| Compound | Space group | Case | Method | Remark | Result |
|---|---|---|---|---|---|
| β-Ga2O3 | C2/m | vacancy of O, on the O site with 3 Ga neighbours at a mean 1.91 Å, net spin 0 μB at charge +2 and 1 μB at charge +1, in a metastable form at charge +2 | DFT (r2SCAN) | one charge is never the lowest (negative U); one vibration describes it poorly; from an extrapolated curve; such values missed their lab check | Huang-Rhys parameter for charge state +1, from the relaxed geometry of charge state +2 87 |
| an isolated pair of neutral Ba and La atoms | - | lowest electronic state found, relative to the separate atoms | scalar-relativistic Hartree-Fock | not checked against measurements | E_int at R = 2.4 Å 3.491 eV; E_int at R = 2.6 Å 1.749 eV; E_int at R = 2.8 Å 0.841 eV |